First-principles data

According to r2SCAN+rVV10 shifted to the HSE06 gap, Cs2ThBr6 (space group P-3m1) has a n_o(589 nm) of 1.86 and a refractive index for 589 nm light polarised parallel to the c-axis of 1.84.
According to r2SCAN+rVV10 shifted to the HSE06 gap, Cs3USe4 (space group P2/c) has a refractive index at 589 nm for light polarized at 3° to a of 2.44, a real part of the refractive index for E ∥ b at 589 nm of 2.49 and a principal refractive index at 589 nm (axis nearly normal to the ab plane) of 2.73.
According to r2SCAN+U+rVV10 shifted to the HSE06 gap, KCo2PdCl8 (space group P-1) has a refractive index for 589 nm light polarised at an angle of 50° to the b-axis of 2.24, a 589 nm refractive index for polarization 34° off the c-axis of 2.50 and a refractive index at 589 nm for light polarized at 37° to a of 2.47.
At the r2SCAN shifted to the HSE06 gap level, Ba8Sr3CaW4O24 (space group P-1) shows a refractive index for 589 nm light polarised at an angle of 43° to the b-axis of 2.08, a refractive index at 589 nm for light polarized at 48° to a of 2.08 and a 589 nm refractive index for polarization 29° off the c-axis of 2.09.
At the r2SCAN+U shifted to the HSE06 gap level, Bi2CoTiO6 (space group Pm) shows a refractive index at 589 nm for light polarized at 14° to a of 2.33, a real part of the refractive index for E ∥ b at 589 nm of 2.40 and a 589 nm refractive index for polarization 15° off the c-axis of 2.42.
According to r2SCAN shifted to the HSE06 gap, K3CoH6 (space group Pnma) has an index of refraction for a-polarized light (589 nm) of 1.70, a real part of the refractive index for E ∥ b at 589 nm of 1.69 and a refractive index for 589 nm light polarised parallel to the c-axis of 1.69.
At the r2SCAN+rVV10 shifted to the HSE06 gap level, C5H5CoN7O2 (space group P21/c) shows a refractive index at 589 nm for light polarized at 9° to a of 1.62, a principal refractive index at 589 nm (axis nearly normal to the ab plane) of 1.97 and a real part of the refractive index for E ∥ b at 589 nm of 2.04.
At the r2SCAN+rVV10 shifted to the HSE06 gap level, C14H19BrO4 (space group P21) shows a refractive index at 589 nm for light polarized at 43° to a of 1.62, a 589 nm refractive index for polarization 28° off the c-axis of 1.65 and a real part of the refractive index for E ∥ b at 589 nm of 1.68.
At the r2SCAN+rVV10 shifted to the HSE06 gap level, KLaSiS4 (space group P2_1/m) shows a principal refractive index at 589 nm (axis nearly normal to the ab plane) of 2.22, a real part of the refractive index for E ∥ b at 589 nm of 2.26 and a refractive index at 589 nm for light polarized at 7° to a of 2.30.
According to r2SCAN+rVV10 shifted to the HSE06 gap, Sr2I3Br (space group C2/m) has a 589 nm refractive index for polarization 29° off the c-axis of 1.92, a real part of the refractive index for E ∥ b at 589 nm of 1.92 and a refractive index at 589 nm for light polarized at 55° to a of 1.94.
At the r2SCAN+rVV10 shifted to the HSE06 gap level, Ba2GeBr6 (space group P2_1/c) shows a refractive index at 589 nm for light polarized at 6° to a of 2.09, a principal refractive index at 589 nm (axis nearly normal to the ab plane) of 2.12 and a real part of the refractive index for E ∥ b at 589 nm of 2.13.
According to r2SCAN shifted to the HSE06 gap, RbAuF2 (space group P6_3/mmc) has a n_o(589 nm) of 1.60 and a refractive index for 589 nm light polarised parallel to the c-axis of 1.57.
At the r2SCAN shifted to the HSE06 gap level, BaCa2(CO3)2F2 (space group Cmcm) shows an index of refraction for a-polarized light (589 nm) of 1.67, a real part of the refractive index for E ∥ b at 589 nm of 1.53 and a refractive index for 589 nm light polarised parallel to the c-axis of 1.66. In experiments on BaCa2(CO3)2F2 (Cmcm), the refractive index is 1.5 (podlesnoite, at 589 nm, least principal value).
According to r2SCAN+rVV10 shifted to the HSE06 gap, Sr5Bi2Sb2 (space group Cmce) has an index of refraction for a-polarized light (589 nm) of 3.93, a real part of the refractive index for E ∥ b at 589 nm of 3.74 and a refractive index for 589 nm light polarised parallel to the c-axis of 3.84.
At the r2SCAN+rVV10 shifted to the HSE06 gap level, C5H6AgClN4O6 (space group P-1) shows a refractive index at 589 nm for light polarized at 56° to a of 1.56, a refractive index for 589 nm light polarised at an angle of 31° to the b-axis of 1.81 and a refractive index at 589 nm for light polarized at 38° to a of 1.95.
According to r2SCAN+rVV10 shifted to the HSE06 gap, Tl2SrNb2O7 (space group C2/m) has a refractive index at 589 nm for light polarized at 37° to a of 2.32, a real part of the refractive index for E ∥ b at 589 nm of 2.38 and a 589 nm refractive index for polarization 26° off the c-axis of 2.49.
At the r2SCAN shifted to the HSE06 gap level, Ga-1212 (Sr2PrCu2GaO7) shows an index of refraction for a-polarized light (589 nm) of 1.97, a real part of the refractive index for E ∥ b at 589 nm of 2.41 and a refractive index for 589 nm light polarised parallel to the c-axis of 2.38.
At the r2SCAN shifted to the HSE06 gap level, Cs2NpF6 (space group P-3m1) shows a n_o(589 nm) of 1.53 and a refractive index for 589 nm light polarised parallel to the c-axis of 1.51.
According to r2SCAN+rVV10 shifted to the HSE06 gap, RbGd2Ag3Te5 (space group Cmcm) has an index of refraction for a-polarized light (589 nm) of 3.45, a real part of the refractive index for E ∥ b at 589 nm of 3.43 and a refractive index for 589 nm light polarised parallel to the c-axis of 3.81.
At the r2SCAN shifted to the HSE06 gap level, Cs4Mg3H10 (space group Cmce) shows an index of refraction for a-polarized light (589 nm) of 1.83, a real part of the refractive index for E ∥ b at 589 nm of 1.82 and a refractive index for 589 nm light polarised parallel to the c-axis of 1.82.
According to r2SCAN+U shifted to the HSE06 gap, Rb2NaFeO3 (space group Cmme) has an index of refraction for a-polarized light (589 nm) of 1.84, a real part of the refractive index for E ∥ b at 589 nm of 1.84 and a refractive index for 589 nm light polarised parallel to the c-axis of 1.83.
According to r2SCAN+rVV10 shifted to the HSE06 gap, BaSrMgCl6 (space group P-31c) has a n_o(589 nm) of 1.68 and a refractive index for 589 nm light polarised parallel to the c-axis of 1.66.
According to r2SCAN+rVV10 shifted to the HSE06 gap, CsBaYCl6 (space group P-31c) has a n_o(589 nm) of 1.64 and a refractive index for 589 nm light polarised parallel to the c-axis of 1.61.
According to r2SCAN shifted to the HSE06 gap, α-MnTe (space group P6_3/mmc) has a n_o(589 nm) of 4.04 and a refractive index for 589 nm light polarised parallel to the c-axis of 3.99. Experimentally, it has a refractive index of 3.24 (in the basal plane, measured between 8 and 14 um, light propagating along c) and a refractive index of 3.26 (at 589 nm).
According to r2SCAN+U shifted to the HSE06 gap, FePO4 (space group P2_1/c) has a principal refractive index at 589 nm (axis nearly normal to the ab plane) of 1.59, a real part of the refractive index for E ∥ b at 589 nm of 1.60 and a refractive index at 589 nm for light polarized at 7° to a of 1.60. Measurements on FePO4 (heterosite, Pnma) find a refractive index of 1.89 (at 589 nm, middle principal value, natural mineral, may contain Mn).
According to r2SCAN shifted to the HSE06 gap, Na5VO5 (space group Pbcm) has an index of refraction for a-polarized light (589 nm) of 1.77, a real part of the refractive index for E ∥ b at 589 nm of 1.79 and a refractive index for 589 nm light polarised parallel to the c-axis of 1.78.
According to r2SCAN shifted to the HSE06 gap, CaMnOS (space group Pnma) has an index of refraction for a-polarized light (589 nm) of 2.16, a real part of the refractive index for E ∥ b at 589 nm of 2.30 and a refractive index for 589 nm light polarised parallel to the c-axis of 2.18.
At the r2SCAN+rVV10 shifted to the HSE06 gap level, C12H11Cl2N5O2 (space group P-1) shows a 589 nm refractive index for polarization 44° off the c-axis of 1.60, a refractive index for 589 nm light polarised at an angle of 35° to the b-axis of 1.81 and a refractive index at 589 nm for light polarized at 46° to a of 2.06.
At the r2SCAN+rVV10 shifted to the HSE06 gap level, Ca(H2PO2)2 (space group C2/c) shows a 589 nm refractive index for polarization 25° off the c-axis of 1.58, a refractive index at 589 nm for light polarized at 38° to a of 1.62 and a real part of the refractive index for E ∥ b at 589 nm of 1.64.
According to r2SCAN+rVV10 shifted to the HSE06 gap, WMo3Te2Se6 (space group P3m1) has a n_o(589 nm) of 4.69 and a refractive index for 589 nm light polarised parallel to the c-axis of 3.63.
At the r2SCAN+rVV10 shifted to the HSE06 gap level, C13H16N2O6S (space group P1) shows a 589 nm refractive index for polarization 34° off the c-axis of 1.58, a refractive index for 589 nm light polarised at an angle of 6° to the b-axis of 1.80 and a refractive index at 589 nm for light polarized at 23° to a of 1.83.
According to r2SCAN shifted to the HSE06 gap, CaBi2O(PO4)2 (space group Pnma) has an index of refraction for a-polarized light (589 nm) of 1.99, a real part of the refractive index for E ∥ b at 589 nm of 1.98 and a refractive index for 589 nm light polarised parallel to the c-axis of 1.91.